First-principles data

1. melt-quenched amorphous InGaZnO4 (quench rate 270 K/ps), O atom (neighbours Zn at 1.91 Å (which has 3 O), Zn at 1.93 Å (4 O), Zn at 2.07 Å (4 O), In at 2.24 Å (5 O); 2.67 Å from the defect) at an O vacancy (charge +1; the missing O was bonded to 2 In, 1 Ga and 1 Zn; nearest metals Ga at 1.9 Å, Zn at 2.0 Å, In at 2.2 Å, In at 2.3 Å and In at 3.7 Å): HSE06 on r2SCAN geometries (remark: not checked against measurements; a learned potential made the glass; it may ionize in a larger cell; this form is never the stable one in HSE06) ¹⁷O Fermi contact term -68.9 MHz, principal ¹⁷O HFCC (smallest in magnitude) -63.4 MHz, intermediate-magnitude ¹⁷O A-tensor principal component -64.0 MHz, principal ¹⁷O HFCC (largest in magnitude) -79.3 MHz
2. amorphous Ga-Zn oxide (Ga:Zn = 5:1), O atom (neighbours Ga at 1.84 Å (which has 5 O), Ga at 1.89 Å (3 O), Zn at 1.97 Å (5 O); 3.1 Å from the defect) at an O vacancy holding one H (charge 0; as H on metal; the missing O was bonded to 2 Ga and 1 Zn; nearest metals Ga at 1.9 Å, Ga at 2.0 Å, Zn at 2.3 Å, Ga at 3.2 Å and Ga at 3.3 Å): r²SCAN (remark: not checked against measurements; a learned potential made the glass; it may ionize in a larger cell; this form is never the stable one in HSE06) ¹⁷O Fermi contact term -66.0 MHz, principal ¹⁷O HFCC (smallest in magnitude) -56.0 MHz, intermediate-magnitude ¹⁷O A-tensor principal component -56.5 MHz, principal ¹⁷O HFCC (largest in magnitude) -85.5 MHz
3. am-Ga2O3, O atom (neighbours Ga at 1.83 Å (which has 4 O), Ga at 1.92 Å (3 O), Ga at 1.94 Å (4 O); 2.78 Å from the defect) at an O vacancy holding one H (charge 0; as H on metal; the missing O was bonded to 3 Ga; nearest metals Ga at 1.8 Å, Ga at 1.9 Å, Ga at 2.1 Å, Ga at 3.1 Å and Ga at 3.3 Å): HSE06 on r2SCAN geometries (remark: not checked against measurements; a learned potential made the glass; this form is never the stable one in HSE06) ¹⁷O Fermi contact term -39.1 MHz, principal ¹⁷O HFCC (smallest in magnitude) -32.0 MHz, intermediate-magnitude ¹⁷O A-tensor principal component -32.2 MHz, principal ¹⁷O HFCC (largest in magnitude) -53.1 MHz
4. amorphous In-Ga-Zn oxide (In:Ga:Zn = 1:3:2), O atom (neighbours Ga at 1.83 Å (which has 3 O), Ga at 1.86 Å (4 O), Zn at 1.94 Å (4 O); 3.04 Å from the defect) at an O vacancy (charge +1; the missing O was bonded to 3 Ga; nearest metals Ga at 1.9 Å, Ga at 1.9 Å, Ga at 2.1 Å, Ga at 3.5 Å and Ga at 3.6 Å): LAK on r2SCAN geometries (remark: not checked against measurements; a learned potential made the glass; this form is never the stable one in HSE06) ¹⁷O Fermi contact term -61.2 MHz, principal ¹⁷O HFCC (smallest in magnitude) -50.9 MHz, intermediate-magnitude ¹⁷O A-tensor principal component -50.9 MHz, principal ¹⁷O HFCC (largest in magnitude) -81.7 MHz
5. amorphous In-Zn oxide (In:Zn = 1:2), O atom (neighbours Zn at 1.94 Å (which has 4 O), Zn at 1.94 Å (3 O), In at 2.28 Å (5 O), In at 2.35 Å (6 O); 2.55 Å from the defect) at an O vacancy (charge +1; the missing O was bonded to 4 Zn; nearest metals Zn at 1.9 Å, Zn at 1.9 Å, Zn at 2.0 Å, Zn at 2.4 Å and Zn at 3.4 Å): HSE06 on r2SCAN geometries (remark: not checked against measurements; a learned potential made the glass; it may ionize in a larger cell; this form is never the stable one in HSE06) ¹⁷O Fermi contact term -49.0 MHz, principal ¹⁷O HFCC (smallest in magnitude) -39.9 MHz, intermediate-magnitude ¹⁷O A-tensor principal component -40.1 MHz, principal ¹⁷O HFCC (largest in magnitude) -67.0 MHz
6. amorphous multicomponent oxide with In, Ga and Zn cations in a mole ratio of 2:1:3, O atom (neighbours Zn at 1.93 Å (which has 4 O), Zn at 2.01 Å (4 O), In at 2.13 Å (6 O), Zn at 2.14 Å (4 O); H at 2.17 Å; 2.17 Å from the defect) with the most spin in its sphere at interstitial H (charge 0; as H on metal; nearest metals Zn at 1.6 Å, Zn at 1.7 Å, Zn at 1.9 Å, Zn at 3.2 Å and Zn at 3.2 Å): HSE06 on r2SCAN geometries (remark: a learned potential made the glass; the structure isn't a minimum in HSE06; this form is never the stable one in HSE06) ¹⁷O Fermi contact term -52.0 MHz, principal ¹⁷O HFCC (smallest in magnitude) -17.0 MHz, intermediate-magnitude ¹⁷O A-tensor principal component -18.0 MHz, principal ¹⁷O HFCC (largest in magnitude) -120 MHz
7. amorphous Ga-Zn-O with Ga:Zn = 1:5, O atom (neighbours Zn at 1.91 Å (which has 4 O), Zn at 1.96 Å (4 O), Zn at 2.01 Å (4 O), Zn at 2.02 Å (4 O); 3.06 Å from the defect) at an O vacancy (charge +1; the missing O was bonded to 4 Zn; nearest metals Zn at 2.0 Å, Zn at 2.0 Å, Zn at 2.1 Å, Zn at 2.2 Å and Zn at 2.8 Å): HSE06 on r2SCAN geometries (remark: not checked against measurements; a learned potential made the glass; it may ionize in a larger cell; this form is never the stable one in HSE06) ¹⁷O Fermi contact term -55.7 MHz, principal ¹⁷O HFCC (smallest in magnitude) -49.2 MHz, intermediate-magnitude ¹⁷O A-tensor principal component -49.3 MHz, principal ¹⁷O HFCC (largest in magnitude) -68.7 MHz
8. amorphous multicomponent oxide with In, Ga and Zn cations in a mole ratio of 1:3:6, O atom (neighbours Ga at 1.78 Å (which has 3 O), Ga at 1.79 Å (4 O), Zn at 2.25 Å (5 O); 2.64 Å from the defect) at an O vacancy (charge +1; the missing O was bonded to 1 Ga and 3 Zn; nearest metals Ga at 1.8 Å, Zn at 1.9 Å, Zn at 2.1 Å, Zn at 2.6 Å and Zn at 3.3 Å): r²SCAN (remark: not checked against measurements; a learned potential made the glass; this form is never the stable one in HSE06) ¹⁷O Fermi contact term -48.1 MHz, principal ¹⁷O HFCC (smallest in magnitude) -36.4 MHz, intermediate-magnitude ¹⁷O A-tensor principal component -36.6 MHz, principal ¹⁷O HFCC (largest in magnitude) -71.4 MHz
9. amorphous multicomponent oxide with In, Ga and Zn cations in a mole ratio of 1:1:2, O atom (neighbours Ga at 1.80 Å (which has 3 O), Zn at 1.94 Å (4 O), Zn at 1.96 Å (4 O); 3.21 Å from the defect) at an O vacancy (charge +1; the missing O was bonded to 1 In, 1 Ga and 2 Zn; nearest metals Zn at 1.8 Å, Ga at 1.9 Å, In at 2.2 Å, Zn at 2.4 Å and In at 3.4 Å): HSE06 on r2SCAN geometries (remark: not checked against measurements; a learned potential made the glass; it may ionize in a larger cell; this form is never the stable one in HSE06) ¹⁷O Fermi contact term -25.3 MHz, principal ¹⁷O HFCC (smallest in magnitude) -12.1 MHz, intermediate-magnitude ¹⁷O A-tensor principal component -12.3 MHz, principal ¹⁷O HFCC (largest in magnitude) -51.4 MHz
10. amorphous Ga-Zn-O with Ga:Zn = 1:2, O atom (neighbours Zn at 1.92 Å (which has 3 O), Zn at 1.93 Å (4 O), Zn at 1.96 Å (4 O), Zn at 2.05 Å (5 O); 3.56 Å from the defect) at an O vacancy (charge +1; the missing O was bonded to 1 Ga and 3 Zn; nearest metals Zn at 2.0 Å, Zn at 2.1 Å, Zn at 2.3 Å, Zn at 3.0 Å and Ga at 3.0 Å): HSE06 on r2SCAN geometries (remark: not checked against measurements; a learned potential made the glass; this form is never the stable one in HSE06) ¹⁷O Fermi contact term -36.4 MHz, principal ¹⁷O HFCC (smallest in magnitude) -27.7 MHz, intermediate-magnitude ¹⁷O A-tensor principal component -27.9 MHz, principal ¹⁷O HFCC (largest in magnitude) -53.6 MHz
11. amorphous multicomponent oxide with In, Ga and Zn cations in a mole ratio of 3:1:2, O atom (neighbours Ga at 1.80 Å (which has 3 O), Zn at 1.98 Å (4 O), In at 2.12 Å (5 O); 2.98 Å from the defect) at an O vacancy (charge +1; the missing O was bonded to 1 In, 1 Ga and 2 Zn; nearest metals Ga at 2.0 Å, Zn at 2.1 Å, Zn at 2.3 Å, In at 2.6 Å and Ga at 3.3 Å): LAK on r2SCAN geometries (remark: not checked against measurements; a learned potential made the glass; this form is never the stable one in HSE06) ¹⁷O Fermi contact term -55.0 MHz, principal ¹⁷O HFCC (smallest in magnitude) -38.6 MHz, intermediate-magnitude ¹⁷O A-tensor principal component -39.2 MHz, principal ¹⁷O HFCC (largest in magnitude) -87.3 MHz
12. amorphous multicomponent oxide with In, Ga and Zn cations in a mole ratio of 3:1:1, O atom (neighbours Ga at 1.85 Å (which has 3 O), Ga at 1.89 Å (4 O), In at 2.24 Å (4 O); 2.6 Å from the defect) at an O vacancy holding one H (charge 0; as H on metal; the missing O was bonded to 2 In, 1 Ga and 1 Zn; nearest metals In at 2.0 Å, In at 2.1 Å, In at 2.5 Å, Zn at 2.6 Å and Ga at 3.2 Å): HSE06 on r2SCAN geometries (remark: not checked against measurements; a learned potential made the glass; this form is never the stable one in HSE06) ¹⁷O Fermi contact term -51.8 MHz, principal ¹⁷O HFCC (smallest in magnitude) -42.9 MHz, intermediate-magnitude ¹⁷O A-tensor principal component -43.6 MHz, principal ¹⁷O HFCC (largest in magnitude) -68.9 MHz
13. amorphous Ga-Zn-O with Ga:Zn = 1:1, O atom (neighbours Ga at 1.85 Å (which has 4 O), Zn at 1.98 Å (4 O), Zn at 2.05 Å (5 O); H at 2.24 Å; 2.24 Å from the defect) at interstitial H (charge 0; as H on metal; nearest metals Zn at 1.7 Å, Zn at 1.9 Å, Ga at 3.1 Å, Zn at 3.4 Å and Ga at 3.6 Å): HSE06 on r2SCAN geometries (remark: a learned potential made the glass; the structure isn't a minimum in HSE06; this form is never the stable one in HSE06) ¹⁷O Fermi contact term -55.0 MHz, principal ¹⁷O HFCC (smallest in magnitude) -17.0 MHz, intermediate-magnitude ¹⁷O A-tensor principal component -18.0 MHz, principal ¹⁷O HFCC (largest in magnitude) -131 MHz
14. amorphous multicomponent oxide with In, Ga and Zn cations in a mole ratio of 1:1:4, O atom (neighbours Zn at 2.01 Å (which has 4 O), Zn at 2.03 Å (4 O), Zn at 2.03 Å (4 O), Zn at 2.04 Å (4 O); 1.97 Å from the defect) at an O vacancy (charge +1; the missing O was bonded to 4 Zn; nearest metals Zn at 1.8 Å, Zn at 1.9 Å, Zn at 2.0 Å, Zn at 3.0 Å and Zn at 3.3 Å): LAK on r2SCAN geometries (remark: not checked against measurements; a learned potential made the glass; it may ionize in a larger cell; this form is never the stable one in HSE06) ¹⁷O Fermi contact term -51.4 MHz, principal ¹⁷O HFCC (smallest in magnitude) -46.5 MHz, intermediate-magnitude ¹⁷O A-tensor principal component -46.8 MHz, principal ¹⁷O HFCC (largest in magnitude) -60.7 MHz
15. amorphous multicomponent oxide with In, Ga and Zn cations in a mole ratio of 2:1:1, O atom (neighbours Ga at 1.90 Å (which has 3 O), Zn at 2.02 Å (4 O), In at 2.21 Å (6 O), In at 2.22 Å (6 O); 2.51 Å from the defect) at an O vacancy (charge +1; the missing O was bonded to 1 In and 2 Ga; nearest metals Ga at 1.8 Å, In at 2.0 Å, Ga at 2.2 Å, Zn at 3.4 Å and In at 3.6 Å): LAK on r2SCAN geometries (remark: not checked against measurements; a learned potential made the glass; this form is never the stable one in HSE06) ¹⁷O Fermi contact term -46.2 MHz, principal ¹⁷O HFCC (smallest in magnitude) -37.9 MHz, intermediate-magnitude ¹⁷O A-tensor principal component -38.2 MHz, principal ¹⁷O HFCC (largest in magnitude) -62.6 MHz